Cs4ZrTe4 in P42/nmc / r²SCAN+rVV10 / shear modulus: 4 GPa / Young's modulus: 10 GPa
Tb3NS3 in Pnma / r²SCAN+rVV10 / volume: 20.9 Å³ per atom
Zr5Ge4 in P41212, (211) surface / r²SCAN / surface energy: 1.82 J/m²
Ga2Sr2O5 (100) surface in Pbca / the study of adsorption in HSE06 (starting from r²SCAN's structures) / adsorption energy of F by HSE06: 0.48 eV
Li2Ba5W3O15 in P63mc / r²SCAN / bulk modulus: 98 GPa
InRh2Ba2 (11-1) surface in C2/c / r²SCAN / adsorption energy of whole H2O in r2SCAN: -0.91 eV
CuHf23N12 in Pmm2 / r²SCAN / energy of formation: -1.25 eV per atom
silver orthosilicate in P42/n / r²SCAN / density: 6.64 g/cm³ / energy above competing phases: -9 meV/atom / cohesive energy: 4.16 eV/atom
MoScO3 in R-3 / r²SCAN+U / calculated band gap: 3.51 eV
Mg2Si45B in R3, no spin / r²SCAN / energy of formation: 0.12 eV per atom
CrMg2N3 in Cmc21 / r²SCAN (remark: the magnetic order is undecided) / net moment: 0.17 μB per atom
InPtCa (210) surface in Pnma / r²SCAN (remark: on (210), with the saddle 0.68 eV below the gas) / barrier to splitting gaseous H2O in r2SCAN: 0.00 eV